* CsSrSmCl6 (space group P-31c): r2SCAN+rVV10 heat of formation -2.7 eV/atom